First-principles data

r2SCAN+rVV10 gives F_O at the 180° domain wall on (010) in polar orthorhombic HfO2 (space group Pca2_1) (with the tetragonal pattern kept and the polar layers in register, charge +1, defect at (0.25, 0.75, 0.25) of the non-polar parent's cell, 3-fold O site, one defect per 53 Å² of wall) a shortest bond of F (at its best place at the wall) of 2.14 Å, a Bader charge of F (at its best place at the wall) of -0.82 e, a shortest bond of F (in its preferred domain) of 2.14 Å and a Bader charge of F (in its preferred domain) of -0.82 e.